Simulation summary

| formula | symmetry | theory | computed energy band gap [eV] |
|---|---|---|---|
| BaAuP | I-4m2 | HSE06 | 0.00 |